HSE06 predicts that O-site N with added H close to the a-HfO2/a-InGaZn4O7 interface (d_int = 0.5 Å (in a-InGaZn4O7, from interface #1)) (remark: one site in one model; its depth differs with its charge; the passivant doesn't stay bonded at the defect; a nearby site is lower; a lower state of another sort isn't counted; includes a wider rearrangement of the stack; not checked against measurements) has a binding energy (positive if bound) relative to interstitial H 5.8 Å into the amorphous InGaZn4O7 (Fermi level at the VBM of amorphous InGaZn4O7) of 2.61 eV and a binding energy (positive if bound) relative to interstitial H 5.8 Å into the amorphous InGaZn4O7 (Fermi level at mid-gap of amorphous InGaZn4O7) of 1.38 eV.